Computed values

SrAs3 in C2/m by r²SCAN => computed band-gap energy 0.00 eV